Calculated properties

Task: estimate the DFT-r2SCAN result for the point defect Fe_Cu (4-fold site) in Ca2Cu3NiAs4 [No. 115] (substituted fraction x = 1/12).
Answer: D(E) averaged from about 0.4 eV below to about 0.4 eV above EF 0.381 states/eV per atom, spin polarisation in the vicinity of the Fermi level 2.84 %, net spin magnetic moment per cell 3.35 μB and highest spin magnetic moment among all atomic sites 2.890 μB

Task: estimate the DFT-HSE06 result for ZrNbTaAu2 [No. 63].
Answer: theoretical electronic band gap 0.00 eV